DFT results

Task: estimate the r²SCAN on HSE06 geometries result for a substitutional chromium atom (CrGe) in Ge (at the measured lattice, charge 0, spin 1, about Td symmetry, nucleus: Ge with 4 Ge at 2.44 to 2.45 Å, 4.01 Å from the atom with the most spin, mean of 12 alike) (remark: may be spin-contaminated; the isotropic part lacks core polarization).
Answer: isotropic ⁷³Ge hyperfine coupling a -2.65 MHz and axial ⁷³Ge hyperfine coupling b (A∥ = a + 2b) 0.30 MHz

Task: estimate the r²SCAN on HSE06 geometries result for Hf on Ge's site next to a vacancy of Ge in alpha-quartz GeO2 (P3121) (charge -1, spin 1/2, about C1 symmetry, nucleus: Ge with 4 O at 1.73 to 1.85 Å, 2.73 Å from the atom with the most spin) (remark: the isotropic part lacks core polarization).
Answer: isotropic ⁷³Ge hyperfine coupling a 13.2 MHz and axial ⁷³Ge hyperfine coupling b (A∥ = a + 2b) 0.33 MHz